formula & symmetry & system & method & IP [eV] \\
\hline
cubic AsCrSe (001) surface & P213 & thickness t = 12.1 Å & r2SCAN & 5.16 \\
rock salt HNa (001) surface & - & thickness t = 9.6 Å & r2SCAN & 4.42 \\
AuTlS2 & P4/mbm & (100) surface, 7.4 Å film & HISS+SOC & 6.10 \\
MgBe2N2 & P-3m1 & (10-11) surface, 9.1 Å film & r2SCAN & 4.16 \\